Computed values

formula	space group	system	theory	remark	result
hydroxylated α-Al2O3(1-102), with 4.1 terminal OH and 4.1 bridging OH per nm², after replacing 5.8 OH per nm² by Cl	-	reaction OH(surface) + HCl(g) → Cl(surface) + H2O(g), 1.22 nm² cell	HSE06//r2SCAN+rVV10	not checked against measurements; a rebuilt layer, which a real surface needn't reach; the starting surface has a lower form	avg. reaction energy, initial coverage 2.5 nm⁻², final coverage as stated 0.39 eV
TiB2	P6/mmm	Hf diffusion by exchange with a vacancy, on Ti's site, paired with a vacancy of Ti	optB86b-vdW on r2SCAN geometries	the same calculation in r2SCAN missed its lab check; may not be converged with the cell's size	E_a for diffusion at constant c_v 6.45 eV
amorphous In-Ga mixed oxide with a molar In-to-Ga ratio of 1:2	-	H atom (neighbours Ga at 1.66 Å (which has 3 O), In at 1.95 Å (4 O); nearest O at 2.70 and 2.77 Å) at an O vacancy holding one H (charge +1; as H on metal; the missing O was bonded to 1 In and 2 Ga; nearest metals Ga at 1.7 Å, In at 2.2 Å, Ga at 2.4 Å, In at 3.2 Å and Ga at 3.6 Å)	HSE06 on r2SCAN geometries	such values missed their lab check, which had only other elements; a learned potential made the glass	nuclear quadrupole coupling constant C_Q of ²H 0.072 MHz; EFG asymmetry parameter η 0.24
o-HfO2	Pca2_1	Sc_Hf-N_O, charge +2, at a 3-fold site of O, C1 symmetry	RPBE at r2SCAN's lattice	-	mean separation of the defect's nitrogen atom from 2 neighbouring oxygen atoms 1.475 Å
ZnTe	-	V_Zn-V_Zn, in its lowest form at each charge	r2SCAN	not checked against measurements	algebraically smallest eigenvalue of P_ij, the elastic dipole tensor, in the -2 charge state with E_F at the valence-band edge (positive if the crystal expands) -11.6 eV; intermediate principal double-force moment of the defect (elastic dipole, positive = expansive), charge -2, Fermi level at the top of the valence band -4.1 eV; largest principal value of the elastic dipole tensor in charge state -2 with the Fermi level at the VBM (positive for lattice expansion) -3.4 eV
Sc diffusion along the symmetric tilt grain boundary of hcp Ru with boundary plane (10-12) and tilt axis [1-210]	-	-	RPBE	the same calculation in r2SCAN missed its lab check	Arrhenius activation energy for diffusion along [1-210], including any point-defect formation term 3.38 eV; Arrhenius activation energy for diffusion along [10-1-1], including any point-defect formation term 4.17 eV; activation energy in the easiest direction minus the bulk value -1.08 eV; Q_gb,min − Q_bulk + E_seg -1.90 eV
fluorite CaF2	-	N hopping between interstitial positions, path: the lowest for long-range travel, charge +1	PBEsol	not checked against measurements	diffusion energy barrier 0.59 eV; migration volume (positive if pressure raises the barrier) -0.4 Å^3
a Si dangling bond (backed by two O and one Si) near the interface of SiO2 on Si(110)	-	1.4 Å into the amorphous SiO2 from interface 1, total charge 0, reaction: Si-F + H2O → Si-OH + HF	r2SCAN + harmonic transition-state theory	one path at one site in one model; a route with other bond changes is lower; only H's modes are counted, with one too many at the saddle; no tunnelling; not checked against measurements	forward-rate isotope ratio, H over D, at T = 125 °C 2.6; forward-rate isotope ratio, H over D, at T = 400 °C 1.7
[Ti(H3SiO4)2(OH)3(H2O)]⁻(aq)	-	octahedral, singlet, ligand bound by 2 O, protonated at O ×6; ligand, in any protonation state: silicate	B3LYP-D4/C-PCM with no outer waters	-	maximum harmonic vibrational wavenumber 3834 cm-1
Fe_4 cluster supported on bare rutile TiO2(110)	-	unreacted with the surface	HSE06+D3(BJ)//r2SCAN+rVV10	the same calculation in r2SCAN+rVV10 missed its lab check; the program warned about an electronic state; depends on the slab's thickness	heaped or upright form energy, taken relative to the flat-lying form 0.38 eV
Al3Ni2	P-3m1	free-standing wire, 0.42 nm across and running along [0001],, 5 atoms per repeat, as Al3Ni2	r2SCAN	this method missed its lab check on elements' work functions; magnetic here, unlike the bulk, perhaps spuriously	work function Φ 4.12 eV
diffusion of the pair of substitutional As and a vacancy on Si sites along the (011) twin boundary in MnP-type NiSi	-	-	RPBE	not checked against measurements	defect segregation energy with respect to bulk NiSi (negative = bound) -0.23 eV